According to r2SCAN+rVV10, Ba3Hf2O7 in I4/mmm has a calculated band gap of 4.15 eV.